the gallium aluminum arsenide Ga4AlAs5 (No. 82) was studied in DFT (r2SCAN), where its hole eff. mass (directional harmonic avg.) equals 0.153 mₑ.
Ga5N2As3 (No. 160) (at 9 gigapascals) was studied in MACE-MPA-0 (machine-learned potential), where its lowest ω_opt(Γ) (< 0 if imaginary) equals 35.24 1/cm.
the Ba-Co-Zn compound Ba2Co2Zn (No. 166) was studied in SevenNet-0 (machine-learned potential) (remark: doubtful: it relaxed to a cell whose proportions differ from the given one's by over 8%; without LO-TO splitting), where its top zone-centre optical mode equals 219 1/cm.
Within DFT (r2SCAN), the indium gallium aluminum arsenide InGa2AlAs4 (No. 38) (uniaxial strain ε = -3% along [100]) is found to have a V/N of 23.8 A^3/atom.
Within PET-MAD-S 1.6 (machine-learned potential), the francium cesium indium sulfide FrCsIn2S4 (No. 5) is found to have a G_VRH of 7.24 GPa, a VRH Young's modulus of 18.77 GPa, a maximum zone-centre vibrational frequency of the computational cell of 344.1 1/cm, an E_mix (ref. FrInS2 and CsInS2, both C2/c) of -3.975 meV/atom, a Hill-averaged Poisson ratio of 0.296 and a polycrystalline longitudinal sound velocity of 2.450 km/s.
Within DFT (LDA), Nb2Ta2CN (No. 156) (+2% (0001) biaxial strain) is found to have a V/N of 13.6 A^3/atom.
the Rh-Ir compound Rh3Ir (No. 221) was studied in optB86b-vdW (remark: without LO-TO splitting), where its top zone-centre optical mode equals 227 1/cm.
Within DFT (PBEsol), the barium titanium nitride BaTiN2 (No. 129) is found to have a compression modulus of 114 GPa.